Simulation summary

Zr2Ti2PdPt3Si4 [Fmm2, No. 42] | PET-OMat-S (machine-learned potential) | shear sound speed (polycrystalline): 2.849 km s⁻¹ | Debye temperature from elastic constants: 361.3 K
ordered NaSe0.5S0.5 [P6_3mc, No. 186] | DFT-LDA | shear sound speed (polycrystalline): 2.222 km s⁻¹ | Debye temperature from elastic constants: 264.3 K